With RS-DDH, we obtain for Cd incorporated on the Sc sublattice (Cd_Sc) (site 2 of 4) in rhombohedral strontium scandium oxide (Sr3Sc4O9) (space group No. 146) (1-in-8 replacement) a computed largest energy gap near the Fermi level of 4.286 eV, a computed occupied-unoccupied gap of 0.000 eV, a net magnetic moment of the simulation cell (spin only) of 1 μ_B and a maximum spin magnetic moment on a single atom of 0.180 μ_B.